According to PET-OMat-S (machine-learned potential), a neutral Sn vacancy in delta-AuSn [P63/mmc] (32-atom cell, Sn-rich) has a defect formation enthalpy ΔHf of 0.99 eV.

At the SevenNet-l3i5 (machine-learned potential) level, a neutral Si vacancy in Ge2SiN4 [Cc] (28-atom cell, from the pure elements) shows a defect formation enthalpy ΔHf of 10.24 eV.

At the PBE level, a neutral N interstitial in TiCrN2 [P4/mmm] (32-atom cell, from the pure elements) shows a defect formation enthalpy ΔHf of 3.90 eV.

At the LDA level, a neutral vacancy on the Sb sublattice (next to 1 B and 3 Ga) in rhombohedral GaBSb2 [R3m] (28 atoms per supercell, pure elements as reference) (remark: doubtful: it includes the strain energy of another functional's geometry) shows a defect formation enthalpy ΔHf of 1.36 eV.

At the PET-OMAD-S+D3(BJ) (machine-learned potential) level, a neutral P antisite on the Al site (site 4 of 4) in monoclinic Al4P3Sb [Cm] (32 atoms per supercell, pure elements as reference) shows a defect formation enthalpy ΔHf of 2.69 eV.

According to MACE-MPA-0 (machine-learned potential), a neutral H interstitial defect in hexagonal Ta4NbN5 [P-6m2] (40 atoms per supercell, pure elements as reference) has a defect formation enthalpy ΔHf of 0.54 eV.

According to PET-OMat-S (machine-learned potential), a neutral vacancy on the Al sublattice in hexagonal Mg7Al [P-6m2] (supercell size: 48 atoms, chemical potential limit: Al-rich) has a defect formation enthalpy ΔHf of 0.79 eV.

At the r2SCAN level, a neutral vacancy on the Hf sublattice (next to 2 C and 4 N) in tetragonal Hf2CN [P4/mmm] (32 atoms per supercell, pure elements as reference) shows a defect formation enthalpy ΔHf of 4.11 eV.